Computed values

F6S (Im-3m, No. 229), at 6 GPa | rev-vdW-DF2 | me* 0.83 m_0
CaF6Si (R-3, No. 148) | HSE06 (remark: doubtful: it relaxed to a cell whose proportions differ from the given one's by over 8%) | me* 0.61 m_0
AgC2KN2 (R-3m, No. 166) | TASK | me* 1.01 m_0
Li2O6SeSi (R3, No. 146) | mBEEF | me* 0.97 m_0
C6H9N3Se2 (P21) | LDA | me* 1.71 m_0
CsO4RbRe (I-4, No. 82) | r2SCAN+rVV10 | me* 1.67 m_0
C8H9BrN2O3 (P-1) | r2SCAN+D4 (remark: doubtful) | me* 3.95 m_0
ClInSe (P3m1, No. 156) | WC | me* 0.23 m_0
AgInSe2 (P42/m, No. 84), +0.5% uniaxial strain along [100] | LAK | me* 0.42 m_0
Mg2CdHgTe4 (I-4), +1.5% biaxial strain in the (001) plane | HSE06 | me* 0.14 m_0
BaMg2O3 (Immm, No. 71) | GGA-PBEsol | me* 0.54 m_0
C2KO2Rb (Cmcm, No. 63), -3% uniaxial strain along [010] | HSE06 | me* 0.62 m_0
C16H4Br4N4 (P-1), +2.4% biaxial strain in the (100) plane | r2SCAN+D4 (remark: doubtful) | me* 2.67 m_0
HfO3 (Cmcm, No. 63), +1% biaxial strain in the (010) plane, other dimensions held | r2SCAN+D3(BJ) | me* 0.99 m_0
Cu2InAlO4 (P2/m) | PBEsol+U | me* 0.48 m_0
Lu2SnTe (I-42d, No. 122) | OFR2 (remark: doubtful) | me* 1.03 m_0